Calculated properties

Q: What does detailed balance with unit sticking on r2SCAN+rVV10//rev-vdW-DF2 give for C2H4(ads) on Mo(111) (remark: the same calculation in rev-vdW-DF2 missed its lab check on binding energies)?
A: The log10 of the desorption rate constant in s⁻¹ (200 °C) is -2.4, the log10 of the desorption rate constant in s⁻¹ (300 °C) is 0.9 and the log10 of the desorption rate constant in s⁻¹ (400 °C) is 3.1.

Q: What does detailed balance with unit sticking on r2SCAN+rVV10//rev-vdW-DF2 give for Mo((CH3)3CN)2(N(CH3)2)2 adsorbed on Si-terminated hexagonal MoSi2(10-11) (remark: the same calculation in rev-vdW-DF2 missed its lab check on binding energies; some starts fell apart, so it may be short-lived)?
A: The log10 of the desorption rate constant in s⁻¹ (200 °C) is -4.4, the log10 of the desorption rate constant in s⁻¹ (300 °C) is 0.5 and the log10 of the desorption rate constant in s⁻¹ (400 °C) is 4.0.